First-principles data

Crystal  Symmetry  Functional  Remark  Enthalpy of mixing ΔH_mix from the P4/mmm end members LaScGa2 and LaHfGa2 [meV/atom]
La3Hf2ScGa6  Cmmm  PET-MAD-S 1.6 (machine-learned potential)  doubtful: the cell and its end members may not have kept one structure  5.067